Computed values

ωB97M-V//r2SCAN+rVV10 with a CCSD(T) cluster correction gives the etch step (*Si)SiHF2 + HF(g) → *SiH + SiHF3(g) (HF breaking the last Si-Si back bond) on H-terminated Si(111) with one H per top-layer Si atom (periodic surface cell, 1.15 nm² in area) (remark: not checked against measurements) an adsorption energy before reaction (negative if bound) of -0.27 eV, an E_rxn, isolated reactants to isolated products of -1.46 eV, an energy change from the separated reactants to the products as adsorbed, desorption not included of -1.62 eV and a desorption energy of the gaseous reaction product of 0.16 eV. RPBE//r2SCAN+rVV10 predicts that the reaction O-H* + SiMe3Cl → O-SiMe3* + HCl (first ligand exchange) on amorphous SiO2 with 4.1 OH per nm² (1.45 nm² cell) (remark: not checked against measurements; one patch of a glass that a learned potential made; the reference surface relaxed to a lower form) has an adsorption energy before reaction (negative if bound) of 0.15 eV, an energy of reaction between isolated reactants and isolated products of 0.20 eV, an E_rxn at the most stable site found (separated products vs. separated reactants) of 0.27 eV, an E_rxn with the gaseous product still adsorbed, relative to the separated reactants of 0.33 eV and an energy cost of desorbing the gaseous product from the surface of -0.13 eV.